Simulation summary

When an inhibitor layer of p-toluidine (bound by toluidine → C7H8N* + ½ H2) on bare Cu(111) surface (1.48 nm² cell) is calculated with RPBE//r2SCAN+rVV10 (remark: r2SCAN+rVV10 missed its lab check on layers' densities and losses), the reaction energy per added molecule (from 0 to 0.7 per nm²) is 1.45 eV, the reaction energy per added molecule (from 0.7 to 1.3 per nm²) is 1.55 eV, the reaction energy per added molecule (from 1.3 to 2 per nm²) is 1.39 eV, the reaction energy per added molecule (from 2 to 2.7 per nm²) is 0.95 eV, the reaction energy per added molecule (from 2.7 to 3.4 per nm²) is 1.17 eV and the reaction energy per added molecule (from 3.4 to 4 per nm²) is 1.99 eV.